We ran HISS on a 2D sheet of molybdenum ditelluride and found that its calculated max. energy gap near E_F is 1.588 eV and its calculated HOMO-LUMO energy gap ΔE_HL is 1.588 eV.

We ran r2SCAN+SOC on the (010) Sn6AsTe3S2 surface [C2/m] (film thickness 19.1 Å) (remark: doubtful: it includes the strain energy of another functional's geometry) and found that its surface energy σ is 0.18 J m⁻².

When the (10-10) Sc2SbS surface [R-3m] (film thickness 9.9 Å) is calculated with LDA (remark: doubtful: it includes the strain energy of another functional's geometry), the surface energy σ is 1.30 J m⁻².

We ran r2SCAN+SOC on the (100) Pd4AuSn surface [C2/m] (film thickness 16.7 Å) (remark: doubtful: it includes the strain energy of another functional's geometry) and found that its surface energy σ is 1.49 J m⁻².

We ran r²SCAN on a neutral interstitial H atom in La3ScO [Pm-3m] (35-atom host supercell, chemical potentials taken from the elemental phases) and found that its formation energy is -0.74 eV.

When the (11-20) KPrTe2 surface [R-3m] (film thickness 4.6 Å) is calculated with PBEsol+U, the highest spin moment of any atom is 1.935 Bohr magnetons.

When a substitutional Al impurity at the Cu site in CuPbF6 [P-1] (sublattice concentration 1/4) is calculated with HSE06 (remark: doubtful), the calculated max. energy gap near E_F is 1.249 eV.

When Ba3YHf2O9 [P-3m1] is calculated with r2SCAN+rVV10, the near-Fermi-level density of states (DOS, window half-width ≈ 0.4 eV) is 0.686 states/eV per atom.

When a film with its surfaces parallel to the (0001) planes of ScZr3In3 (ca. 12 Å thick, in the ordered crystal's own setting, outermost In sites occupied by Al) is calculated with PBEsol, the work function Φ is 3.92 eV.

When the (11-20) Ba3Au surface [R-3m] (film thickness 6.9 Å) is calculated with r2SCAN+D4+SOC, the surface energy σ is 0.44 J m⁻².

When the (11-20) molybdenum(III) oxide surface [R-3c] (film thickness 9.3 Å) is calculated with HSE06, the calculated E_gap is 0.00 eV.

When the (10-11) surface of Ti2N [P-31m] (6.5 Å film) is calculated with r2SCAN+D3(BJ), the work function Φ is 2.94 eV.

We ran r²SCAN on ordered SrAl0.25In0.75 [Pm] and found that its V/N is 36.2 Å³ per atom.

We ran TASK on the (010) BeCd2SeTe2 surface [Imm2] (film thickness 8.5 Å) and found that its EA is 2.81 eV.

When the (100) Sc2ZrIn surface [I4/mmm] (film thickness 10.9 Å) is calculated with BEEF-vdW, the near-Fermi-level density of states (DOS, window half-width ≈ 0.2 eV) is 1.691 states/eV per atom.

We ran r²SCAN on Ti3TaCo8 [P-4m2] (remark: doubtful) and found that its near-Fermi-level density of states (DOS, window half-width ≈ 0.4 eV) is 1.121 states/eV per atom, its degree of spin polarisation around E_F is -17.64 % and its highest spin moment of any atom is 1.511 Bohr magnetons.

When a substitutional Cu impurity at the Zn site (site 3 of 3) in CdZn6O7 [Imm2] (sublattice concentration 1/12) is calculated with MACE-MPA-0 (machine-learned potential), the substitution energy is 2.28 eV.

When the (010) surface of PbSnSTe [Cm] (4.3 Å film) is calculated with HSE06, the EA is 3.23 eV.

When the (0001) ScAl2Si2 surface [P-3m1] (film thickness 12.3 Å) is calculated with HSE06 (remark: doubtful: it includes the strain energy of another functional's geometry), the surface energy σ is 1.00 J m⁻².

We ran MS-PBEl on a substitutional Zr impurity at the Hf site in hexagonal hafnium diboride (sublattice concentration 1/8) and found that its near-Fermi-level density of states (DOS, window half-width ≈ 0.4 eV) is 0.098 states/eV per atom.

We ran PBEsol on the (100) LaPd7As2 surface [I4/mmm] (film thickness 6.2 Å) and found that its near-Fermi-level density of states (DOS, window half-width ≈ 0.2 eV) is 0.475 states/eV per atom.

We ran r²SCAN on a substitutional Mo impurity at the vanadium site in BVO [Pnna] (sublattice concentration 1/8) and found that its M_tot per cell is 1 Bohr magnetons and its highest spin moment of any atom is 0.353 Bohr magnetons.

When Cu5Al4 [I4/mmm] is calculated with r²SCAN, the E_f is -0.16 eV/atom.

When the (010) KTlO surface [C2/m] (film thickness 7.2 Å) is calculated with PBEsol, the EA is 2.27 eV.